Crystal; Space group; Functional; Remark; Excess enthalpy over a mechanical mixture of P4/nmm Ta₂V and P4/nmm Hf₂V [meV atom⁻¹]
V₄Ta₃Hf₅; I4mm, tetragonal; rVV10; doubtful: it includes the strain energy of another functional's geometry; 53.49